[r²SCAN] PtY₂Zn (P2₁/m, monoclinic): stiffness coefficient c46 = -3.9 GPa
[r2SCAN+rVV10] Ag₃Br₂Cl₆Ta (C2/m, monoclinic): average volume per atom = 25 Å^3/atom
[r²SCAN] Tm15S22 (C2/m): CIELAB lightness = 53, a* = -1, b* = -4, C* (CIELAB color) = 4
[r2SCAN+rVV10] Na₂Se₄SnZr (P2/m, monoclinic): CIELAB lightness = 61, a* = 14, b* = 3, C* (CIELAB color) = 15
[r²SCAN] AgLaPdSr (Amm2, orthorhombic): ⟨q_Bader⟩(Sr) = 1.29 e, ⟨q_Bader⟩(La) = 1.35 e, ⟨q_Bader⟩(Pd) = -1.46 e, ⟨q_Bader⟩(Ag) = -1.18 e
[r²SCAN] LaMgAuSn (F-43m): interband part of Im ε(ω) at a photon energy of 3 eV = 11, interband part of Im ε(ω) at a photon energy of 5 eV = 5.6
[r²SCAN] GaO₆PYb₂ (I4/m, tetragonal): net magnetization = 0.031 T, spin polarisation P(E_F) = -93 %
[r2SCAN shifted to the HSE06 gap] K₂O₁₂RuW₃ (R3̄m, rhombohedral): calculated absorption edge offset above E_g = 0.23 eV, threshold energy for direct absorption of 10 per micrometer = 1.78 eV, α_dir(589 nm) = 0.51 per μm, ideal solar cell efficiency η (thickness L = 0.5 μm, direct absorption) = 18.0 %